DFT results

Q: What does HSE06//r2SCAN+rVV10 give for Cl/4H-SiC(11-20) at 3.7 Cl per nm², starting from the bare surface (1.07 nm² cell) (remark: r2SCAN+rVV10 missed its lab check on level shifts)?
A: The ΔE_vac vs. the unmodified surface (referenced to the potential deep in the slab) is 0.47 eV.

Q: What does HSE06//r2SCAN+rVV10 give for the hydroxylated MgO(111) surface (13.1 bridging OH per nm²) after substitution of 1.1 OH per nm² with F (0.92 nm² cell)?
A: The ΔE_vac vs. the unmodified surface (referenced to the potential deep in the slab) is 0.29 eV.

Task: estimate the RPBE//r2SCAN+rVV10 result for H/Si0.5Ge0.5(100)-(2×1) (one H per dimer atom) + 19.6 O(ads) per nm² (1.23 nm² cell) (remark: a rebuilt layer, which a real surface needn't reach; one random arrangement of the alloy; r2SCAN+rVV10 missed its lab check on level shifts).
Answer: ΔE_vac vs. the unmodified surface (referenced to the potential deep in the slab) 0.31 eV

Q: What does r2SCAN+rVV10 give for the clean p(2×2)-reconstructed Si(100) surface with asymmetric (buckled) dimers after uptake of 10.2 I atoms/nm² (1.18 nm² cell) (remark: a rebuilt layer, which a real surface needn't reach; this method missed its lab check on level shifts)?
A: The ΔE_vac vs. the unmodified surface (referenced to the potential deep in the slab) is 0.21 eV.

Task: estimate the HSE06//r2SCAN+rVV10 result for fluorinated monoclinic HfO2(001), with 7.6 bridging F per nm², after replacing 3.8 O per nm² by 2 F each (1.05 nm² cell) (remark: the starting surface has a lower form).
Answer: ΔE_vac vs. the unmodified surface (referenced to the potential deep in the slab) 1.39 eV

Task: estimate the RPBE//r2SCAN+rVV10 result for HBr-treated bixbyite Y2O3(111) (bare before treatment, 4.6 HBr/nm² adsorbed) (1.94 nm² cell) (remark: a rebuilt layer, which a real surface needn't reach).
Answer: ΔE_vac vs. the unmodified surface (referenced to the potential deep in the slab) 1.04 eV

Q: What does RPBE//r2SCAN+rVV10 give for GaN(10-10), with one OH on each top Ga and one H on each top N, after replacing 1.0 OH per nm² by F (0.99 nm² cell)?
A: The ΔE_vac vs. the unmodified surface (referenced to the potential deep in the slab) is 0.21 eV.

Q: What does HSE06//r2SCAN+rVV10 give for initially bare tetragonal SrTiO3(001), TiO2-ended, after adsorbing 2.5 HCl per nm² (1.21 nm² cell)?
A: The ΔE_vac vs. the unmodified surface (referenced to the potential deep in the slab) is 1.40 eV.

Task: estimate the RPBE//r2SCAN+rVV10 result for initially bare Cu2O(111), after adsorbing 0.8 HBr per nm² (1.24 nm² cell) (remark: a rebuilt layer, which a real surface needn't reach; its electronic state is in doubt).
Answer: ΔE_vac vs. the unmodified surface (referenced to the potential deep in the slab) -0.04 eV

Task: estimate the rev-vdW-DF2//r2SCAN+rVV10 result for α-quartz SiO2(10-10) with 7.6 vicinal silanols per nm², after replacing 5.3 OH per nm² by F (1.31 nm² cell).
Answer: ΔE_vac vs. the unmodified surface (referenced to the potential deep in the slab) 0.43 eV

Task: estimate the HSE06//r2SCAN+rVV10 result for initially clean m-ZrO2(001) after O → 2 F exchange at 11.2 O/nm² (rearranged structure) (1.07 nm² cell) (remark: a rebuilt layer, which a real surface needn't reach).
Answer: ΔE_vac vs. the unmodified surface (referenced to the potential deep in the slab) -0.28 eV

Task: estimate the rev-vdW-DF2//r2SCAN+rVV10 result for a rearranged form of hydroxylated hexagonal La2O3(0001), with OH, after adsorbing 5.0 HF per nm² (1.20 nm² cell) (remark: a rebuilt layer, which a real surface needn't reach).
Answer: ΔE_vac vs. the unmodified surface (referenced to the potential deep in the slab) 0.83 eV